DFT results

compound	symmetry	case	functional	remark	minimum K–Se interatomic distance in charge state +3 [angstrom]	Δr(K) from the lattice site, q = +3 [angstrom]	minimum K–Se interatomic distance in charge state 0 [angstrom]	Δr(K) from the lattice site, q = 0 [angstrom]	minimum K–Se interatomic distance in charge state -1 [angstrom]	Δr(K) from the lattice site, q = -1 [angstrom]
ordered Mg0.5Zn0.5Se	P-4m2	potassium atom occupying a magnesium lattice site (K_Mg), ordered alloy	hybrid DFT (HSE06)	this charge state isn't settled	2.89	1.41	2.95	0.46	2.90	0.18